| compound | system | theory | remark | result |
|---|---|---|---|---|
| Mo(110) (clean) | band of the rock of CH2 bonded to C and Ru (mixed with the rock of CH3 bonded to C; C-C stretch of CH3 bonded to C; the higher in wavenumber of 2 such; one mode per cell) at the reacting site after the step Ru(dmbd)(CO)3 → Ru(dmbd)(CO)2* + CO* (dmbd = 2,3-dimethylbutadiene), 1.1 nm² surface cell | r2SCAN+rVV10 | such values missed their lab check in r2SCAN+rVV10; the product may have lower forms | harmonic wavenumber 1202 cm-1 |
| F-43m CdTe containing 4.5×10²⁰ cm⁻³ of Na_Cd defects (3.12% of Cd sites) | neutral dopants in a periodic supercell, lattice constants fixed at the undoped r2SCAN+rVV10 values, without SOC | DFT-r2SCAN | not checked against measurements | shift of the valence band edge on doping (aligned at the host's cores) 0.042 eV; spectral weight kept by the valence band edge 97 %; share of the valence band edge on Na 0.1 %; shift of the conduction band edge on doping (aligned at the host's cores) 0.094 eV; spectral weight kept by the conduction band edge 96 %; share of the conduction band edge on Na 0.1 % |